DFT results

- FeCoNi<sub>2</sub> (space group #166): PBE net spin moment 1.34 Bohr magnetons per atom
- SrAgMnAs<sub>2</sub> (space group #119): r2SCAN net spin moment 0.80 Bohr magnetons per atom